Simulation summary

We ran ωB97M-V//r2SCAN+rVV10 on phenol adsorbed on amorphous SiO2 with 4.1 OH per nm² (coverage 0.69 per nm², intact) (remark: the same calculation in r2SCAN+rVV10 missed its lab check; one small patch, and a learned potential made the glass; the surface is metastable, as it has a lower form) and found that its adsorption energy (negative if bound) is -1.15 eV.